Calculated properties

Formula, Space group, Case, Functional, Computed energy gap [eV], experiment
ZnMg₂C₃N₆, C2/m, -, GLLB-SC, 4.85, -
4H-ZnS, -, +6.75% shear strain between [1-100] and [11-20], optB88-vdW, 1.82, "unstrained ZnS (4H, P63mc): band gap 3.85 eV"
Zn₂HgCdS₄, P4̄2m, -, PBEsol+D3(BJ), 0.98, -
Ga₃InP₂Sb₂, R3m, -, rev-vdW-DF2, 0.00, -
Hg₂Pb₃Se₃Te₂, Cm, on the lattice of Cd3Hg2Se3Te2, mTASK, 1.33, -
Hf2GeS4Se2, Cm, -0.5% uniaxial strain along [010], HSE06+D3(BJ), 0.86, -
NiSr₂I₆, C2/m, -, rVV10, 0.00, -
YAu5, F-43m, -, LDA, 0.00, -